Simulation summary

Si–O bond cleavage in Si(OSiH₃)(OH)₂-OSiH₃ (a cluster model of SiO₂) by HF₂⁻ in aqueous solution, 2 further explicit waters, etchant at 1 mol/L, associative path | LC-ωPBE-D3(BJ)/SMD//B3LYP-D4 (remark: this method missed its lab check; in ωB97M-V/SMD it lies below a neighboring minimum, so is no barrier from that side) | Gibbs energy of the second transition state relative to the separated reactants (H transfer, 25 °C): 38.2 kJ/mol
saddle point for the gas-phase Zn(C₂H₅)₂ + O → Zn(CH₃CH)(C₂H₅) + OH abstraction reaction, triplet path | ωB97X-D3(BJ) | net spin population on the first reactant's atoms: 1.40
a-Ga-Zn-O (cation ratio Ga:Zn = 5:1), O atom (neighbours Ga at 1.82 Å (which has 4 O), Ga at 1.89 Å (5 O), Ga at 1.94 Å (5 O); 3.33 Å from the defect) at interstitial H (charge -1; as H on metal; nearest metals Zn at 1.7 Å, Ga at 1.7 Å, Ga at 2.6 Å, Ga at 2.6 Å and Ga at 3.3 Å) | LAK ΔSCF on r2SCAN geometries (remark: not checked against measurements; a learned potential made the glass; usually not the lowest form at this charge; without the cell's charged background, about 0.2 eV higher per unit of positive charge) | core-level O 1s binding-energy shift (relative to its element's mean in the defect-free film): -0.47 eV
a-In-Ga-O (cation ratio In:Ga = 2:1), O atom (bonded to 2 In and 1 Ga; 2.72 Å from the defect) at an O vacancy with one H 2.8 Å away (charge -1; as H on metal; the missing O was bonded to 2 In and 2 Ga; the metals nearest to the vacant site are In at 1.8 Å, Ga at 1.9 Å, In at 2.2 Å, Ga at 2.5 Å and Ga at 3.6 Å) | r²SCAN (remark: not checked against measurements; a learned potential made the glass; metals trap two of the electrons, and in HSE06 such forms are almost never as stable as charge +1; includes a lasting rearrangement of the glass; without the cell's charged background, about 0.2 eV higher per unit of positive charge; with the core hole its sign may differ) | initial-state O 1s binding-energy shift (relative to its element's mean in the defect-free film): -0.21 eV | initial-state O 1s binding-energy shift (relative to the same atom without the defect): -0.09 eV
a-Ga-Zn-O (cation ratio Ga:Zn = 1:1), Ga atom (bonded to 4 O; 2.91 Å from the defect) at an O vacancy holding two H (charge 0; as two H on metals; the missing O was bonded to 2 Ga and 1 Zn; nearest metals Ga at 1.8 Å, Ga at 1.9 Å, Zn at 2.4 Å, Zn at 2.6 Å and Ga at 3.4 Å) | r²SCAN (remark: not checked against measurements; a learned potential made the glass; includes a lasting rearrangement of the glass; with the core hole its sign may differ) | initial-state Ga 1s binding-energy shift (relative to its element's mean in the defect-free film): -0.26 eV | initial-state Ga 1s binding-energy shift (relative to the same atom without the defect): 0.01 eV
hexagonal GaN, P replacing N complexed with Be replacing Ga (P_N–Be_Ga), in its lowest form at each charge | HSE06 (remark: not checked against measurements) | change in formation energy at a hydrostatic volume change of -1.5% (charge +1, Fermi level at the valence band top): 129 meV | change in formation energy at a hydrostatic volume change of +1.5% (charge +1, Fermi level at the valence band top): -134 meV | change in formation energy at -2% biaxial strain in the (001) plane (charge +1, Fermi level at the valence band top): 140 meV | change in formation energy at +2% biaxial strain in the (001) plane (charge +1, Fermi level at the valence band top): -100 meV | change in formation energy at -1% strain under uniaxial stress along [100] in the most favourable orientation (charge +1, Fermi level at the valence band top): -55 meV | change in formation energy at +1% strain under uniaxial stress along [100] in the most favourable orientation (charge +1, Fermi level at the valence band top): -108 meV
rutile TiO2 with 1 Mg for Ti and 1 O vacancy in 8 formula units, lowest arrangement found, (101) film clamped to the lattice of RuO2, space group P1 | LDA (remark: not checked against measurements; for one orientation of the dopants; the film keeps a shear from its dopants' order) | strain imposed on the film's plane through the basal lattice constant (positive if tensile): -2.95 % | strain imposed on the film's plane through lattice constant c (positive if tensile): 4.24 %
Al(CH3)2Cl adsorbed on Al-terminated Al3Ti(110) precovered with 15.0 F per nm², 1.4 nm² cell | rev-vdW-DF2 (remark: the surface itself rearranges; the layer rearranges into a higher form than its reference, and a lower one may exist; the layer has a lower arrangement that the search missed; may include a further rebuilding of the surface) | shortest bond from adsorbate Cl to surface Al: 2.27 Å | longest Al-C bond length within the adsorbate: 1.95 Å | Al-Cl bond length within the adsorbate: 2.39 Å
rutile GeO₂, Co replacing Ge (Co_Ge), net spin 2 μB at charge -1 and 3 μB at charge -2, in a metastable form at charge -1 | r²SCAN (remark: a lower electronic state was found) | mass-weighted displacement ΔQ between the charge states (-1/-2): 1.15 amu^½ Å | largest displacement of an atom between the charge states (-1/-2): 0.11 Å
SiO₂/4H-SiC (polar faces), added N atom (bonded to 2 H at 1.01 Å and 1 C at 1.47 Å; 0.7 Å into the amorphous SiO2 from the interface at the C face (000-1) of 4H-SiC) at a C dangling bond (backed by three Si) with added NH2 (charge 0; 0.6 Å into the amorphous SiO2 from the interface at the C face (000-1) of 4H-SiC) in a stack | HSE06 ΔSCF (remark: atoms' shifts narrowly missed their lab check; one small model of the interface) | core-level N 1s binding energy (from the valence band maximum of 4H-SiC, calibrated to one measured line): 396.56 eV
clean β-Si₃N₄(0001) surface, surface N atom (bonded to 2 Si, and to Si of the adsorbate; 0.2 Å below the adsorbate-free surface's top heavy atom) beside reacted SiH2(NEt2)2 (split into C8H21N2Si (on N and Si) and H (on Si)), coverage 0.67 per nm² | r2SCAN+rVV10 (remark: the surface is metastable, as it has a lower form; other products may be lower) | bond length N-Si: 1.76 Å | bond length N-Si (to the adsorbate): 1.71 Å
amorphous In-Ga-Zn oxide (In:Ga:Zn = 3:2:1), O atom (bonded to 2 In, 1 Ga and 1 Zn; 2.96 Å from the defect) at interstitial H (charge -1; as H on metal; nearest metals Ga at 1.6 Å, Ga at 2.9 Å, In at 3.0 Å, Zn at 3.5 Å and Ga at 3.5 Å) | r²SCAN (remark: such values missed their lab check; a learned potential made the glass; usually not the lowest form at this charge) | quadrupole coupling C_Q of ¹⁷O: -1.89 MHz | field-gradient asymmetry η: 0.43
amorphous SiO2 on β-Ga2O3(001), model's 16 O atoms bonded to two Ga and one Si in the amorphous SiO2 in a stack | PBEsol on HSE06 geometries (remark: atoms' shifts narrowly missed their lab check; one small model of the interface; includes this model's interface dipole) | mean initial-state O 1s binding-energy shift (relative to the mean line inside the β-Ga2O3): -0.10 eV | lowest initial-state O 1s binding-energy shift (relative to the mean line inside the β-Ga2O3): -0.53 eV | highest initial-state O 1s binding-energy shift (relative to the mean line inside the β-Ga2O3): 0.38 eV
the reaction CH2NH2* → CH2NH* + H* on Si/Ti-terminated Ti5Si3(0001) | RPBE//rev-vdW-DF2 (remark: the program warned about an electronic state) | activation barrier from the adsorbed reactant: 1.31 eV
W(CO)₆ adsorbed on the W(110)(2×1)-O surface with O in threefold hollows at 1/2 ML, coverage 0.88 per nm², reacted: split into WC5O5 (on W) and CO (on W), 1 W-C bond opened | r2SCAN+rVV10 (remark: not checked against measurements; other products may be lower) | reactive adsorption energy from the gas (negative if exothermic): -1.39 eV
reaction Ir(CH2CHCHCH2)(Cp)* → Ir(CH2CHCHCH2)* + (Cp)* on Ir(111) precovered with 5.6 CO per nm², 1.61 nm² cell | optB88-vdW//rev-vdW-DF2 (remark: the same calculation in rev-vdW-DF2 missed its lab check on clean surfaces' barriers; any barrier to entering the layer is left out; the saddle is mainly another motion than the bond's breaking) | energy of the transition state relative to the gas-phase reactant: -0.09 eV